Formula	Symmetry	System	Functional	Electron mobility μe (full matrix elements) [cm²/(V s)]
BeAl2SiN4	I-42m	carriers: electrons	full matrix elements in PBEsol, on HSE06's bands	840